Computed values

Q: What does r2SCAN+rVV10 give for emplectite BiCuS2?
A: The net spin moment is 0.00 μB per atom.

Task: estimate the PBEsol result for Ca2Pt2Si in C2/c (wavelength: 633, thickness: 10).
Answer: average C_abs/V of a small sphere in water (λ = 400–700 nm) 20.9 μm² per μm³, average C_abs/V of a small sphere in water (λ = 700–1350 nm) 5.1 μm² per μm³ and mean imaginary relative permittivity ε″ due to interband transitions in the 800–2500 nm range 22.1

Q: What does r2SCAN give for TlBa2PbO6 in R-3?
A: The atomic volume is 15.8 Å³ per atom.

Task: estimate the r2SCAN+rVV10 result for FeNiP4 in P2_1.
Answer: E_form -0.43 eV atom⁻¹